Calculated properties

Compound & System & Functional & Remark & Relaxation contribution to the Zn 2p3/2 chemical shift with respect to the substrate peak [eV] \\
\hline
ZnO(0001) (wurtzite, hydroxylated, 5.6 bridging OH/nm²) & surface Zn atom (bonded to 4 O; 1.3 Å below the adsorbate-free surface's top heavy atom; one of 3 alike) beside reacted HCOOH (split into OH (on Zn) and CHO (on O and Zn)), coverage 0.92 × 10¹⁴ cm⁻² & r²SCAN ΔSCF on r²SCAN+rVV10 geometries & the slab has an unscreened polarization field; other products may be lower & 0.21 \\